DFT results

[r2SCAN+rVV10] EuSc22HfTe12S24 (Pmm2, no. 25): modulus of rigidity = 32 GPa, elastic modulus (E) = 81 GPa
[r2SCAN] Mg7V8O15 (Immm): theoretical bandgap energy = 1.71 eV
[r2SCAN] Zr2CuBi3 (P-4m2, no. 115): modulus of rigidity = 41 GPa, elastic modulus (E) = 105 GPa
[r2SCAN+rVV10] Cu4Zn(105) surface (I4/mmm, no. 139): surface energy σ = 1.70 J/m2